First-principles data

Formula; Space group; Functional; max. polar LO freq. [cm^-1]
Er2HfS5; Pnma; r2SCAN; 374
BaGa4O7; Pmn21; r2SCAN; 797
MgRuF6; R-3; r²SCAN and HSE06; 701
V2OF5; P1; r²SCAN+U and HSE06; 866
KCe(SO4)2·H2O; P21/c; r²SCAN+U and HSE06; 3580
HgCd2Se2S; Cmc21; r²SCAN and r²SCAN+rVV10; 290
olivine Mg2GeO4; -; r2SCAN; 869
MgInGaF6; P312; r2SCAN; 559
Ag2GaAlS4; I-4; r2SCAN; 464
cubic HfV2O7; Pa-3; r2SCAN; 1031
Sr2NF; Fd-3m; r2SCAN; 479
CdBe2Se3; Fdd2; r2SCAN; 536
Zr(AsO4)F; C2/m; r2SCAN; 1046
DyAl3Cl12; P3112; r²SCAN and r²SCAN+rVV10; 590
Sr2In2O5; C2/m; r2SCAN; 606
AgTiMoO6; P1; r²SCAN and HSE06; 857
CuZn(OH)3Cl; P21/m; r²SCAN+rVV10 and HSE06; 3695
Sr2NbVO6; I4/m; r²SCAN+U and HSE06; 780
6H-CsCdCl3; -; r²SCAN and r²SCAN+rVV10; 294
MgZrPd2Sb2; I-42d; r2SCAN; 228
Sr2Ca2As2O; I4/mmm; r²SCAN and r²SCAN+rVV10; 431
AlPSe3S; P1; r²SCAN and r²SCAN+rVV10; 529
CaMnTi2O6; P42mc; r²SCAN+U and HSE06; 793
Mg2MnSc2S6; C2/m; r²SCAN and HSE06; 404
AgZn3InS5; P1; r2SCAN; 352
MnGeO3; C2/c; r²SCAN+U and HSE06; 869
SrRuO3; P21/m; r²SCAN and HSE06; 842
KLi3PbO4; P-1; r2SCAN; 662
Zn2ScAsO6; C2/c; r2SCAN; 754
K3GeSe3; C2/m; r²SCAN and r²SCAN+rVV10; 298
AgCuAl2S4; I-42m; r2SCAN; 495
Cs2AgInCl6 double perovskite; -; r²SCAN and r²SCAN+rVV10; 290